Simulation summary

CH3C(CH3)C(CH3)CH3* → CH3C(CH2)C(CH3)CH3* + H* on Ru(10-15) by r2SCAN+rVV10//rev-vdW-DF2 (remark: the same calculation in rev-vdW-DF2 missed its lab check) -> activation barrier from the adsorbed reactant 0.21 eV, energy of the transition state relative to the gas-phase reactant -2.10 eV
bond scission of adsorbed SiCl3CH3 that gives CH3* and SiCl3* on Si-terminated C54-type TiSi2(111) by RPBE//rev-vdW-DF2 (remark: the reactant is unbound in this method, so this means little) -> activation barrier from the adsorbed reactant 2.37 eV
the reaction CH3CO* → CH3C* + O* on Ir(111) by RPBE//rev-vdW-DF2 -> activation barrier from the adsorbed reactant 1.62 eV
the reaction CH* → C* + H* on Ni(111) by r2SCAN+rVV10//rev-vdW-DF2 (remark: the same calculation in rev-vdW-DF2 missed its lab check) -> activation barrier from the adsorbed reactant 1.27 eV
the reaction CH3NH* → CH3* + NH* on Hf/N-terminated HfN(100) by r2SCAN+rVV10//rev-vdW-DF2 (remark: the same calculation in rev-vdW-DF2 missed its lab check; the program warned about an electronic state) -> activation barrier from the adsorbed reactant 2.14 eV
the reaction CH4* → CH3* + H* on Al-terminated RuAl(100) precovered with 5.6 CH3 per nm², 1.07 nm² cell by RPBE//rev-vdW-DF2 (remark: the reactant is unbound in this method, so this means little) -> activation barrier from the adsorbed reactant 1.92 eV
reaction CHCHCHC* → CHCHCH* + C* on the Si-terminated tetragonal MoSi2(112) surface by optB88-vdW//rev-vdW-DF2 (remark: the same calculation in rev-vdW-DF2 missed its lab check) -> activation barrier from the adsorbed reactant 1.92 eV
conversion of Ta(CH3O)(NH)* to Ta(CH3OH)N* on N-terminated ε-TaN(10-11) by RPBE//rev-vdW-DF2 -> activation barrier from the adsorbed reactant 2.25 eV
MoNF3(ad) → MoF3(ad) + N(ad) on β-Mo2N(001) (Mo/N-terminated) by RPBE//rev-vdW-DF2 -> activation barrier from the adsorbed reactant 2.06 eV
the reaction Ti(CH3CH(CH3)O)4* → Ti(CH3CH(CH3)O)3* + CH3CH(CH3)O* on Al-terminated Al3Ti(110) by optB88-vdW//rev-vdW-DF2 (remark: the same calculation in rev-vdW-DF2 missed its lab check) -> activation barrier from the adsorbed reactant 0.78 eV, energy of the transition state relative to the gas-phase reactant -2.69 eV
the reaction CNH2* → NH2* + C* on Al/Ni-terminated NiAl(110) by optB88-vdW//rev-vdW-DF2 (remark: the same calculation in rev-vdW-DF2 missed its lab check) -> activation barrier from the adsorbed reactant 0.62 eV
CHNH* → HCN* + H* on Co/Si-terminated CoSi2(110) by r2SCAN+rVV10//rev-vdW-DF2 (remark: the same calculation in rev-vdW-DF2 missed its lab check) -> activation barrier from the adsorbed reactant 1.39 eV
the reaction Ni(CH2CHCH)(Cp)* → Ni(Cp)* + CH2CHCH* on Si-terminated NiSi2(111) by rev-vdW-DF2 (remark: this method missed its lab check; DFT didn't follow the whole path) -> activation barrier from the adsorbed reactant 0.17 eV
loss of one H from BHOC(CF3)(CHC(CF3)(O))* to form BOC(CF3)(CHC(CF3)(O))* and H* on copper (111) by r2SCAN+rVV10//rev-vdW-DF2 (remark: the same calculation in rev-vdW-DF2 missed its lab check) -> activation barrier from the adsorbed reactant 0.79 eV
reaction Zr(CH2)* → Zr* + CH2* on Si-terminated ZrSi2(021) (axes c < a < b) by r2SCAN+rVV10//rev-vdW-DF2 (remark: the same calculation in rev-vdW-DF2 missed its lab check) -> activation barrier from the adsorbed reactant 0.94 eV
reaction hfac* → CHC(CF3)O* + CF3CO* on Rh(111), hfac: hexafluoroacetylacetonate by rev-vdW-DF2 (remark: this method missed its lab check) -> activation barrier from the adsorbed reactant 0.72 eV
the reaction WOCl3* → WCl3* + O* on Si-terminated tetragonal WSi2(112) by rev-vdW-DF2 (remark: this method missed its lab check; the surface itself rearranges; the saddle has no imaginary mode on a rigid slab; further bonds break past the saddle) -> activation barrier from the adsorbed reactant 0.20 eV
dissociation of SiH2Br* into SiHBr* and H* on the Si-terminated TiSi(210) surface (lattice parameters b < c < a) by r2SCAN+rVV10//rev-vdW-DF2 (remark: the same calculation in rev-vdW-DF2 missed its lab check) -> activation barrier from the adsorbed reactant 0.36 eV
SiBr2I2* → SiBr2I* + I* on the Si-terminated Mo3Si(110) surface by optB88-vdW//rev-vdW-DF2 (remark: the same calculation in rev-vdW-DF2 missed its lab check; the barrier may be too low, as DFT didn't follow the whole path; the saddle is mainly another motion than the bond's breaking) -> activation barrier from the adsorbed reactant 0.32 eV, energy of the transition state relative to the gas-phase reactant -2.03 eV
Ni/Si-terminated NiSi(111): SiHOC(CH3)(CHC(CH3)(O))* -> SiOC(CH3)(CHC(CH3)(O))* + H* by RPBE//rev-vdW-DF2 (remark: the saddle has no imaginary mode on a rigid slab; the saddle is mainly another motion than the bond's breaking) -> activation barrier from the adsorbed reactant 0.73 eV
CH3C(CH3)O* → CH3CCH3* + O* on W(110) by RPBE//rev-vdW-DF2 -> activation barrier from the adsorbed reactant 0.19 eV, energy of the transition state relative to the gas-phase reactant -0.54 eV
the reaction Al(N(CH3)2)(Cp)* → Al(Cp)* + N(CH3)2* on Al/Co-terminated CoAl(110) by optB88-vdW//rev-vdW-DF2 (remark: the same calculation in rev-vdW-DF2 missed its lab check) -> activation barrier from the adsorbed reactant 0.96 eV
SiHCl* → SiH* + Cl* on the Si-terminated Mo5Si3(110) surface by optB88-vdW//rev-vdW-DF2 (remark: the same calculation in rev-vdW-DF2 missed its lab check) -> activation barrier from the adsorbed reactant 0.82 eV
loss of bromine from Al(N(CH3)2)2Br* to form Al(N(CH3)2)2* and Br* on aluminum-terminated Al3Ta(110) by optB88-vdW//rev-vdW-DF2 (remark: the same calculation in rev-vdW-DF2 missed its lab check; the top lies below the separated reactants or products) -> activation barrier from the adsorbed reactant 0.53 eV, energy of the transition state relative to the gas-phase reactant -2.64 eV
reaction Cu(hfac)2* → Cu(CF3C(O)CC(CF3)O)(hfac)* + H* on Al-terminated θ-CuAl2(001) precovered with 2.7 CH3 per nm², 1.83 nm² cell, hfac: hexafluoroacetylacetonate by rev-vdW-DF2 (remark: this method missed its lab check on clean surfaces' barriers; the surface itself rearranges; it may split as it lands; the barrier may be too high, as the path starts above the reactants' lowest state) -> activation barrier from the adsorbed reactant 2.61 eV
reaction Al(EtCp)Cl2* → Al(EtCp)Cl* + Cl* on Al/Ir-terminated IrAl(110) by rev-vdW-DF2 (remark: this method missed its lab check) -> activation barrier from the adsorbed reactant 0.43 eV, energy of the transition state relative to the gas-phase reactant -2.75 eV
the reaction CNH* → NH* + C* on Ru/Si-terminated CsCl-type RuSi(110) by r2SCAN+rVV10//rev-vdW-DF2 (remark: the same calculation in rev-vdW-DF2 missed its lab check) -> activation barrier from the adsorbed reactant 1.96 eV
reaction AlH2(Cp)* → AlH(Cp)* + H* on Al/Rh-terminated RhAl(110) by optB88-vdW//rev-vdW-DF2 (remark: the same calculation in rev-vdW-DF2 missed its lab check) -> activation barrier from the adsorbed reactant 0.07 eV, energy of the transition state relative to the gas-phase reactant -2.96 eV
CH3NCH* → CH2NCH* + H* on the Si-terminated TaSi2(10-12) surface by rev-vdW-DF2 (remark: this method missed its lab check) -> activation barrier from the adsorbed reactant 1.24 eV
SiHCl2(ads) → SiHCl(ads) + Cl(ads) on Si-terminated IrSi(011) (axes b < a < c) by rev-vdW-DF2 (remark: this method missed its lab check) -> activation barrier from the adsorbed reactant 0.09 eV
the reaction HCl* → Cl* + H* on Al/Sc-terminated Al3Sc(111) by r2SCAN+rVV10//rev-vdW-DF2 (remark: the same calculation in rev-vdW-DF2 missed its lab check; the path may rise further; probably too high; only an estimate, as no saddle converged) -> activation barrier from the adsorbed reactant 0.00 eV, energy of the transition state relative to the gas-phase reactant -0.39 eV
MoOBr2* → MoOBr* + Br* on Mo(110) by r2SCAN+rVV10//rev-vdW-DF2 (remark: the same calculation in rev-vdW-DF2 missed its lab check) -> activation barrier from the adsorbed reactant 0.18 eV